Computed values

Crystal; System; Functional; Remark; Result
amorphous Si3N4 with 4.3 NH2 and 4.3 NH per nm²; "reaction [C2H3O2]* + Hf(MeCp)2Me2 → Me* + [C2H3O2]Hf(MeCp)2Me (Hf(MeCp)2Me2 = dimethylbis(methylcyclopentadienyl)hafnium) at a full inhibitor layer of acetic acid (bound by AcOH + NH2* → C2H3O2* + NH3; 4.3 per nm²), less one molecule per cell,, 1.16 nm² cell, gas at 10 Pa"; transition-state theory on optB88-vdW//r2SCAN+rVV10; "not checked against measurements; crowded by its periodic images; from a constrained structure, not a true saddle; its edge-sharing tetrahedra may be unusually reactive; one patch of a glass that a learned potential made; the slab has a lower form; with estimated vibrations"; "Arrhenius parameter Ea for the rate constant from the adsorbed state at 250 °C 1.78 eV; log10 of the forward rate constant from the adsorbed state (s⁻¹) at 250 °C -5.2"
methylated amorphous SiO2 with 2.8 Si-CH3/nm² and 1.4 OH/nm² (model of SiOCH); "reaction C3H9Si* + H2 → C3H10Si + H* at a full inhibitor layer of (dimethylamino)trimethylsilane (bound by SiMe3(NMe2) + H* → SiC3H9* + C2H7N; 0.7 per nm²), supercell area 1.45 nm², p_gas = 10 Pa"; transition-state theory on ωB97M-V//r2SCAN+rVV10; "r2SCAN+rVV10 missed its lab check on layers' densities and losses; one patch of a glass that a learned potential made; the slab may have a lower form"; "Arrhenius parameter Ea for the rate constant from the adsorbed state at 250 °C 2.69 eV; log10 of the forward rate constant from the adsorbed state (s⁻¹) at 250 °C -17.0; log10 kr (reverse reaction, kr in s⁻¹) at 250 °C -4.4; Ea for desorption of the gaseous product (Arrhenius, 250 °C) 0.39 eV; decadic logarithm of the rate constant for release of the gaseous product from the surface in s⁻¹ at 250 °C 11.9; log10 of the reactive sticking probability at 250 °C -28.8"